Sb diffusion within the Σ5 symmetric tilt grain boundary with (310) boundary plane and [001] tilt axis in fcc Cu / r²SCAN (remark: this method missed its lab check; may depend on the cell's width) / activation energy in the easiest direction minus the bulk value: -0.27 eV / E$_{a}$,gb(min) − E$_{a}$,bulk + ΔE$_{seg}$: -1.27 eV